Simulation summary

Mo2Ru3 in I4/mmm; DFT (PBEsol); density of states within about 0.2 eV of the Fermi level 1.253 states/eV per atom
WAs in P4/nmm; SCAN; density of states within about 0.2 eV of the Fermi level 0.463 states/eV per atom; mean Fermi velocity 6.499 10⁵ m/s
Co4PtPd4 in I4/mmm; DFT (r2SCAN); density of states within about 0.2 eV of the Fermi level 0.699 states/eV per atom; spin polarisation near the Fermi level -47.80 %; largest spin moment on one atom 2.095 μB
ZnNi2Si2 in C2/m; WC; density of states within about 0.2 eV of the Fermi level 0.319 states/eV per atom
Sn3NiAg2La3 in P-62m; DFT (r2SCAN); density of states within about 0.2 eV of the Fermi level 0.654 states/eV per atom; shear modulus (Hill average) 31.68 GPa; Young's modulus (Hill average) 82.62 GPa; elastic constant C11 107.0 GPa; elastic constant C12 45.77 GPa; elastic constant C13 56.18 GPa
PdCo3SiGe3 in Cm, -1.6% biaxial strain in the (100) plane; DFT (PBEsol); density of states within about 0.2 eV of the Fermi level 0.508 states/eV per atom; energy relative to the unstrained cell 4.514 meV/atom; mean in-plane stress, positive in tension -3.557 GPa
PtAg3Cu4 in Pmm2, +1.5% biaxial strain in the (100) plane; SCAN; density of states within about 0.2 eV of the Fermi level 0.234 states/eV per atom
V2Sc in P6/mmm; hybrid DFT (HSE06); density of states within about 0.2 eV of the Fermi level 0.548 states/eV per atom; mean Fermi velocity 4.384 10⁵ m/s
W7V2 in P-3m1; DFT (r2SCAN); density of states within about 0.2 eV of the Fermi level 0.369 states/eV per atom
Li4HfSc5 in P4/mmm; DFT (PBEsol); density of states within about 0.2 eV of the Fermi level 1.485 states/eV per atom; shear modulus (Hill average) 17.46 GPa; Young's modulus (Hill average) 45.41 GPa; elastic constant C11 69.06 GPa; elastic constant C12 28.10 GPa; elastic constant C13 34.47 GPa
Bi2Sn2Ca in R-3m, -3% isotropic strain within the (10-10) plane; r2SCAN+SOC; density of states within about 0.2 eV of the Fermi level 0.100 states/eV per atom
Pd2NiLa3Mg3 in P-62m, +2% isotropic strain within the (10-10) plane; AM05; density of states within about 0.2 eV of the Fermi level 0.780 states/eV per atom
Mn4NbHf3 in Pmmm, lattice parameters set to Ti3NbMn4 values; DFT (PBEsol); density of states within about 0.2 eV of the Fermi level 0.895 states/eV per atom
In2Ir2Rh4BC in I4/mmm; DFT (r2SCAN); density of states within about 0.2 eV of the Fermi level 0.505 states/eV per atom
B2 CoSi; r2SCAN-L; density of states within about 0.2 eV of the Fermi level 0.729 states/eV per atom; mean Fermi velocity 2.387 10⁵ m/s; spin polarisation near the Fermi level -67.12 %; largest spin moment on one atom 0.770 μB
LiMnAu2 in Fm-3m; DFT (PBEsol); density of states within about 0.2 eV of the Fermi level 0.461 states/eV per atom; mean Fermi velocity 7.498 10⁵ m/s; spin polarisation near the Fermi level -33.11 %; largest spin moment on one atom 3.810 μB